Simulation summary

Crystal & Case & Functional & Remark & Nearest-neighbor Mn–Si distance (4 Si atoms) [Å] & Radial force constant kr between Mn and each of its 4 nearest Si neighbours [eV/Å²] \\
\hline
diamond cubic silicon & substitutional Mn atom (Mn_Si), net charge: +1, number of unpaired electrons: 2 & hybrid DFT (HSE06) & from a small supercell, whose images affect the defect strongly & 2.49 & 5.0 \\